DFT results

Within PBE, La$_2$LuScO$_6$ (P3m1) (remark: doubtful: the cell and its end members may not have kept one structure) is found to have an energy of mixing from LaLuO3 and LaScO3 in the P3m1 structure of 4.491 meV/atom.